Calculated properties

melilite-type Ba2Ge2O7Zn, gap: HSE06, wavelength: 589, thickness: 500 | r2SCAN with independent particles and HSE06's gap, at long wavelengths | long-wavelength refractive index (IPA) 1.74 | IPA birefringence Δn(0) in the static limit 0.028; vs measured: refractive index 1.752 (at 589 nm, middle principal value)
HgMgSe2 (#31), gap: own, wavelength: 589, thickness: 500 | r2SCAN with independent particles and HSEsol's gap, at long wavelengths | long-wavelength refractive index (IPA) 2.557 | IPA birefringence Δn(0) in the static limit 0.069
Sr3CdO4 (Pm-3m), gap: own, wavelength: 589, thickness: 500 | r2SCAN with independent particles and r2SCANh's gap, at long wavelengths | long-wavelength refractive index (IPA) 2.02 | IPA birefringence Δn(0) in the static limit 0.000
AlAsSZn (#160), gap: HSE06, wavelength: 589, thickness: 500 | r2SCAN+rVV10 with independent particles and HSE06's gap, at long wavelengths | long-wavelength refractive index (IPA) 2.559 | IPA birefringence Δn(0) in the static limit 0.005